* wurtzite cadmium sulphide (space group P6<sub>3</sub>mc), S-site C: HSE06 hybrid DFT shortest C–S separation, defect charge +3 1.58 Å, distance of the C atom from the lattice site, charge +3 1.43 Å, shortest C–S separation, defect charge +2 1.67 Å, distance of the C atom from the lattice site, charge +2 2.42 Å, shortest C–Cd separation, defect charge 0 2.25 Å, distance of the C atom from the lattice site, charge 0 0.06 Å